Calculated properties

Calculations on Sc6Pd2In (Immm) with r2SCAN yield a mean net atomic charge of Sc from Bader analysis of 1.19 e, a mean net atomic charge of Pd from Bader analysis of -2.37 e and a mean net atomic charge of In from Bader analysis of -2.37 e. Calculations on Ca3OsN3 (P63/m) with r2SCAN yield a shortest Os–N bond length of 1.86 Å and a shortest Ca–N bond length of 2.47 Å. With r2SCAN shifted to the HSE06 gap, we obtain for tetragonal CsAs₄F₁₃ (I-4, No. 82) a static refractive index n(0) of 1.54, an ε∞ of 2.38, a 589 nm refractive index of 1.56, an optical birefringence (λ → ∞) of 0.030, a 589 nm birefringence of 0.033 and a νd of 51. With r2SCAN, we obtain for Sr2Pd2Ga3 (C2/m) a bare Drude plasma energy of 3.98 eV, a minimum unscreened ħω_p over polarizations of 3.24 eV, a lowest plasmon energy of 11.98 eV, a −ε1/ε2 at 633 nm of 0.27, a solar-weighted absorptance of an optically thick sample of 42 % and a VLT (10 nm film) of 34 %. With r2SCAN+rVV10, we obtain for orthorhombic InSbSe₃ (Pnma, No. 62) a hole effective mass along the b axis of 0.55 mₑ, an effective mass of holes in the a direction of 1.4 mₑ and an effective hole mass along the crystallographic c axis of 1.9 mₑ. Calculations on 1T-hafnium disulfide (P-3m1, No. 164) with r2SCAN+rVV10 yield an in-plane (ab) electron effective mass of 0.48 mₑ and a conduction-band effective mass along c of 2.5 mₑ. With r2SCAN, we obtain for Sc5HfP6 (C2/m) a CIE L* of 70, an a* of -2, a b* (CIELAB color) of 1 and a CIELAB chroma C* of 2. Calculations on orthorhombic CuLa₂NaS₄ (Cmcm, No. 63) with r2SCAN+rVV10 yield a cell volume per atom of 24.5 Å³/atom. With r2SCAN, we obtain for tetragonal Ga₃Ni₄Ba₂Ge (P-4m2, No. 115) a zz component of the Ba electric-field-gradient tensor in its principal axis system of -7.76 ×10²¹ V/m², an asymmetry parameter of the electric field gradient at Ba of 0.12, a magnitude of CQ(Ba) of 44.3 MHz, a highest-frequency Ba NQR line of 22.2 MHz, a zz component of the Ge electric-field-gradient tensor in its principal axis system of -6.61 ×10²¹ V/m² and an asymmetry parameter of the electric field gradient at Ge of 0.00. With r2SCAN+rVV10, we obtain for triclinic ordered RbAsSe₁.₅S₀.₅ (P1, No. 1) a zz component of the S electric-field-gradient tensor in its principal axis system of 16.4 ×10²¹ V/m², an asymmetry parameter of the electric field gradient at S of 0.14, a magnitude of CQ(S) of 27.6 MHz and a highest-frequency S NQR line of 13.8 MHz. Calculations on tetragonal Rh₅Ni₂Cr (I4/mmm, No. 139) with r2SCAN yield a reflectance dip wavelength of 390 nm and a minimum reflectance of the dip of 68 %. Calculations on Sr3CaRh (C2/m) with r2SCAN yield a bare Drude plasma energy of 2.42 eV, a minimum unscreened ħω_p over polarizations of 2.33 eV, a lowest plasmon energy of 5.58 eV, a −ε1/ε2 at 633 nm of 0.57, a solar-weighted absorptance of an optically thick sample of 41 % and a VLT (10 nm film) of 49 %. With r2SCAN+rVV10, we obtain for monoclinic MnCuCsSe₃ (P2₁/m, No. 11) a number of 5p electrons per cesium atom in filled states of 6.0, an occupied Cs 5p band centre relative to EF of -9.13 eV, a number of 3d electrons per copper atom in filled states of 9.7, an occupied Cu 3d band centre relative to EF of -2.48 eV, a number of 3d electrons per manganese atom in filled states of 5.3 and an occupied Mn 3d band centre relative to EF of -3.69 eV. With r2SCAN, we obtain for trigonal EuRb₂F₆ (P-3m1, No. 164) an onset of opposite-spin states below the top of the valence band of 0.60 eV and a CBM offset between the two spin channels of 3.70 eV. With r2SCAN+rVV10, we obtain for monoclinic NpTl₃Cl₆ (P2₁/c, No. 14) a neptunium site moment of 3.68 μ_B. With HSE06, we obtain for triclinic K₃InI₆O₁₈ (P-1, No. 2) a calculated Eg^dir of 4.76 eV, a calculated band gap including spin-orbit coupling of 4.64 eV and a calculated Eg^dir (with SOC) of 4.72 eV.